Relaxed structures from a DFT study of the aqueous cleavage of the Si-N bond of SiF3-NHSi(OH)3 (a cluster model of silicon nitride) by acid hydrolysis with H3O⁺; 3 further explicit waters

They can include metastable forms and fragments. Learned potentials proposed many of the starting structures.

The reactants' complex (3 F, 13 H, 1 N, 7 O and 2 Si atoms, charge +1, singlet), relaxed in B3LYP-D4 in a continuum of water:
26
pbc="F F F"
O 1.112 -0.731 -3.322
Si 0.982 -0.413 -1.725
O 1.924 -1.457 -0.915
O 1.398 1.172 -1.566
N -0.623 -0.499 -1.099
Si -1.947 0.486 -1.365
F -1.792 1.173 -2.799
F -2.158 1.72 -0.381
F -3.333 -0.292 -1.392
O 1.806 -1.459 1.814
O -2.289 -0.518 1.443
O 0.005 0.402 2.244
O 0.755 2.369 0.831
H 0.978 -1.635 -3.642
H 1.91 -1.473 0.074
H 2.171 1.519 -2.038
H -0.764 -1.22 -0.389
H 0.691 -0.327 2.104
H 2.656 -1.242 2.233
H 1.558 -2.327 2.175
H -3.044 -0.067 1.855
H -2.409 -1.458 1.658
H 0.278 1.212 1.649
H -0.898 0.046 1.939
H 0.028 2.992 0.673
H 1.007 2.028 -0.059

The products' complex (3 F, 13 H, 1 N, 7 O and 2 Si atoms, charge +1, singlet), relaxed in B3LYP-D4 in a continuum of water:
26
pbc="F F F"
O 0.499 1.353 2.298
Si 0.956 0.133 1.365
O 1.084 0.593 -0.174
O 2.198 -0.706 1.983
N -0.324 -1.166 1.431
Si -1.785 1.315 -1.578
F -2.007 0.865 -0.066
F -0.879 2.622 -1.516
F -3.202 1.804 -2.096
O -0.674 3.533 1.383
O -1.26 0.175 -2.537
O 0.327 -3.242 -0.409
O 0.899 -1.217 -2.111
H 0.058 2.176 1.932
H 1.208 -0.07 -0.904
H 3.067 -0.295 2.11
H -0.101 -1.977 0.805
H -0.532 3.646 0.429
H -0.318 4.34 1.786
H -0.428 -0.383 -2.413
H 1.056 -3.824 -0.14
H -1.244 -0.814 1.136
H -0.401 -3.838 -0.648
H -0.446 -1.549 2.379
H 1.515 -1.419 -2.832
H 0.735 -2.058 -1.612

An intermediate (3 F, 13 H, 1 N, 7 O and 2 Si atoms, charge +1, singlet), relaxed in B3LYP-D4 in a continuum of water:
26
pbc="F F F"
O 0.463 3.961 0.367
Si -0.036 2.41 0.217
O -1.518 2.588 -0.458
O 0.967 1.584 -0.832
N 0.014 1.595 1.712
Si -0.458 -0.012 2.11
F -1.93 -0.361 2.726
F 0.21 0.04 3.655
F -1.197 -0.134 0.494
O 1.735 -0.879 -0.563
O 0.493 -1.33 1.647
O 0.469 -2.319 -2.39
O -1.628 -2.164 -0.93
H 1.381 4.141 0.617
H -2.057 1.786 -0.527
H 0.994 1.875 -1.758
H 0.473 2.105 2.466
H 1.477 0.094 -0.725
H 1.322 -1.428 -1.297
H 1.274 -1.145 0.315
H 0.806 -3.219 -2.544
H 1.091 -1.655 2.338
H 0.398 -1.905 -3.268
H -2.438 -2.022 -1.455
H -1.475 -1.346 -0.346
H -0.83 -2.26 -1.571

An intermediate (3 F, 13 H, 1 N, 7 O and 2 Si atoms, charge +1, singlet), relaxed in B3LYP-D4 in a continuum of water:
26
pbc="F F F"
O 1.526 0.362 -1.055
Si 0.952 -1.131 -0.876
O 2.103 -2.238 -1.145
O -0.361 -1.472 -1.787
N 0.311 -1.382 0.787
Si 1.162 -0.48 2.304
F 2.585 -0.809 1.583
F 0.574 -1.657 3.255
F 1.927 0.276 3.574
O -2.778 -0.506 -0.712
O -1.69 1.553 0.294
O 0.219 0.843 1.955
O -0.115 2.46 -1.579
H 0.941 1.136 -1.255
H 3.015 -2.086 -0.852
H -0.305 -1.463 -2.756
H -0.694 -1.168 0.816
H 0.352 -2.391 0.983
H -3.478 -0.284 -1.347
H -2.061 -0.925 -1.235
H -1.15 1.97 -0.454
H -2.164 0.715 -0.104
H 0.357 1.608 2.538
H -0.476 2.482 -2.482
H -1.012 1.244 0.973
H 0.26 3.343 -1.424

An intermediate (3 F, 13 H, 1 N, 7 O and 2 Si atoms, charge +1, singlet), relaxed in B3LYP-D4 in a continuum of water:
26
pbc="F F F"
O -2.989 -1.822 -0.591
Si -1.592 -1.053 -0.222
O -1.633 0.52 -0.738
O -1.414 -0.832 1.399
N -0.402 -2.024 -0.964
Si 1.292 -1.903 -1.145
F 2.317 -2.556 -0.065
F 1.437 -3.195 -2.178
F 1.959 -0.867 -2.203
O 1.259 -0.375 0.037
O -0.278 1.377 2.589
O -0.336 2.518 0.349
O 2.081 2.057 -0.606
H -3.828 -1.464 -0.265
H -1.836 0.685 -1.673
H -1.33 -1.619 1.96
H -0.794 -2.823 -1.466
H 1.466 -0.504 0.977
H 1.65 0.502 -0.249
H -0.286 2.151 1.328
H -0.858 1.755 3.269
H -0.719 0.546 2.287
H -0.861 1.804 -0.138
H 0.596 2.474 -0.026
H 2.852 2.4 -0.123
H 2.248 2.247 -1.545

An intermediate (3 F, 13 H, 1 N, 7 O and 2 Si atoms, charge +1, singlet), relaxed in B3LYP-D4 in a continuum of water:
26
pbc="F F F"
O -0.536 1.694 -1.234
Si -1.741 0.689 -0.891
O -1.529 -0.884 -1.153
O -3.049 1.254 -1.65
N -2.08 0.868 0.921
Si -0.753 0.402 2.12
F -1.001 0.567 3.707
F -1.333 -1.152 2.147
F -0.133 1.937 2.013
O 0.701 -0.193 1.422
O 0.699 -2.139 -0.165
O 1.967 1.117 -0.301
O 2.738 -1.119 -1.641
H 0.404 1.546 -0.96
H -0.743 -1.407 -0.856
H -3.863 0.731 -1.713
H -2.346 1.851 1.081
H -2.927 0.317 1.127
H 0.712 -1.109 0.926
H 1.316 0.434 0.859
H 0.74 -3.08 0.069
H 1.482 -1.934 -0.739
H 2.38 0.395 -0.843
H 2.646 1.79 -0.136
H 3.639 -1.457 -1.507
H 2.608 -1.116 -2.604
